- Cd knocked out of GaP at +0.8% strain: PBEsol Frenkel pair energy 4.46 eV
- Tl knocked out of GaAs at +2.5% strain: PBEsol Frenkel pair energy 4.62 eV, relaxation volume of the pair 1.35 Å³
- recoiling indium atom in +0.7%-strained InAs: PBEsol Frenkel pair energy 3.53 eV
- Cd knocked out of AlP at +0.2% strain: PBEsol Frenkel pair energy 4.73 eV
- recoiling cadmium atom in +0.5%-strained AlAs: PBEsol Frenkel pair energy 3.84 eV, relaxation volume of the pair -6.51 Å³